Computed values

When Zn$_{5}$Re$_{2}$N$_{8}$ (P-42m) is calculated with r2SCAN, the ΔH$_{f}$ is -0.1 eV atom⁻¹.